DFT results

HISS run on Ag2Te2Se (C2/m), +3.6% shear strain between [100] and [010] (remark: without LO-TO splitting) finished: top zone-centre optical mode = 216 cm^-1
DFT-HSE06 run on barium hafnium arsenide BaHfAs2 (P6_3/mmc) (remark: without LO-TO splitting) finished: top zone-centre optical mode = 207 cm^-1
DFT-r2SCAN run on Pt-Al compound PtAl4 (I4/mmm) (remark: without LO-TO splitting) finished: top zone-centre optical mode = 347 cm^-1
PET-MAD-S 1.6 (machine-learned potential) run on Pb2SnSSe2 (P-3m1), +1% biaxial strain in the (10-10) plane (remark: without LO-TO splitting) finished: top zone-centre optical mode = 190 cm^-1
PET-OMat-S+D3(BJ) (machine-learned potential) run on Cs-Be-Bi compound Cs4BeBi2 (R-3m) (remark: without LO-TO splitting) finished: top zone-centre optical mode = 644 cm^-1
HSEsol run on Mg-Nb-Ni compound MgNb2Ni3 (P4/mmm), -1.6% biaxial strain in the (001) plane (remark: without LO-TO splitting) finished: top zone-centre optical mode = 299 cm^-1
DFT-PBEsol run on PbSn2ZnS4 (Cm), +1.5% biaxial strain in the (100) plane (remark: without LO-TO splitting) finished: top zone-centre optical mode = 311 cm^-1
DFT-r2SCAN run on PtFe3 (R-3m) (remark: without LO-TO splitting) finished: top zone-centre optical mode = 275 cm^-1
PET-MAD-S 1.6 (machine-learned potential) run on HfAlC2 (P4/mmm), +1.2% uniaxial strain along [001] (remark: without LO-TO splitting) finished: top zone-centre optical mode = 677 cm^-1
DFT-r2SCAN run on Ga7N2P2As3 (R3m), -0.75% biaxial strain in the (0001) plane (remark: without LO-TO splitting) finished: top zone-centre optical mode = 597 cm^-1
DFT-PBEsol run on InAl3AsBi3 (Amm2), on the lattice of InAl3AsSb3 (remark: without LO-TO splitting) finished: top zone-centre optical mode = 342 cm^-1
vdW-DF3-opt2 run on ZrAl2 (P6/mmm) (remark: without LO-TO splitting) finished: top zone-centre optical mode = 405 cm^-1
SevenNet-0 (machine-learned potential) run on Al-Cu compound AlCu (P6/mmm) (remark: without LO-TO splitting) finished: top zone-centre optical mode = 350 cm^-1
PET-OMat-S (machine-learned potential) run on YGe2 (P6/mmm), on the lattice of YSi2 (remark: without LO-TO splitting) finished: top zone-centre optical mode = 289 cm^-1
DFT-PBEsol run on Hf3TiC2N2 (Cmmm) (remark: without LO-TO splitting) finished: top zone-centre optical mode = 722 cm^-1
DFT-r2SCAN run on Hf2CrMn3 (R-3m), -0.75% uniaxial strain along [1-100] (remark: doubtful; without LO-TO splitting) finished: top zone-centre optical mode = 345 cm^-1